Calculated properties

Formula; Symmetry; Case; Functional; Remark; Result
FeYF₆; -; Co on the Fe site (Co_Fe) in a sheet, 16.7% Co doping; HSE06; -; "calculated largest spacing between adjacent energy levels near the Fermi level 4.018 eV; calculated energy separation between the highest filled and lowest empty states 4.018 eV; net spin magnetic moment per cell 29 Bohr magnetons; highest spin moment of any atom 4.279 Bohr magnetons"
Cu₂AsSe₂S (010) surface; Cmc2₁, No. 36; 11.0 Å thin film; PBEsol; -; mean density of states in a window of roughly ±0.2 eV centred on EF 0.542 states/eV per atom
PdBaGe₃ (100) surface; I4mm, No. 107; 4.5 Å thin film; HSE06; -; work function 3.65 eV
FeSi2; P4/mmm; Cd substituting for Fe, 1 in 8; WC; -; "mean density of states in a window of roughly ±0.4 eV centred on EF 0.442 states/eV per atom; spin polarization near the Fermi level 20.64 %; net spin magnetic moment per cell 2.42 Bohr magnetons; highest spin moment of any atom 0.464 Bohr magnetons"
Ca4MgAu; F-43m; -; r2SCAN+SOC; -; ΔHf -0.38 eV per atom
TiBaLi₂O₄; I4̄2m, No. 121; neutral Ti vacancy defect (Vac_Ti), 32-atom host supercell; HSE06; doubtful; calculated largest spacing between adjacent energy levels near the Fermi level 2.558 eV
ordered WTe₀.₂₅S₁.₇₅; Pm, No. 6; -; r2SCAN+D3(BJ); -; "mean density of states in a window of roughly ±0.4 eV centred on EF 0.226 states/eV per atom; enthalpy of mixing ΔH_mix from the Pmn21 end members WTe₂ and WS₂ -6.232 meV/atom"
IrB3; P63/mmc; (11-20) surface, 5.8 Å film; HSE06; -; work function 5.57 eV
CuLuAs₂ (100) surface; P4/nmm, No. 129; 5.7 Å thin film; HSE03; -; mean density of states in a window of roughly ±0.2 eV centred on EF 0.340 states/eV per atom
RbBaBr3; Pmmn; (100) surface, 7.3 Å film; HSE12s; -; calculated lowest direct bandgap 4.913 eV
Al₂Ba₃Ge₄ (010) surface; C2/m, No. 12; 8.7 Å thin film; PBEsol; -; work function 3.14 eV
CeSeCl; P4/nmm, No. 129; -; SevenNet-l3i5 (machine-learned potential); -; cell volume per atom 24.6 Å³ per atom
Sn₆NiCo₃Y; Cm, No. 8; -; MACE-MPA-0 (machine-learned potential); -; cell volume per atom 19.2 Å³ per atom
Sn₃Co₄Mn₄Ti₄Ge; P4̄3m, No. 215; -; SOGGA; -; ΔHf -0.38 eV per atom
Al₄Cu₂NiIr; Cmm2, No. 35; Pt on the Ir site (Pt_Ir), sublattice concentration 1/4; r2SCAN; -; mean density of states in a window of roughly ±0.4 eV centred on EF 0.264 states/eV per atom
Mo₂WNb₃ (100) surface; Cmmm, No. 65; 9.0 Å thin film; r2SCAN; -; "mean nearest-neighbor separation 2.699 Å; vertical distance between the film's topmost and bottommost nuclei 6.868 Å; minimum nearest-neighbour distance 2.677 Å"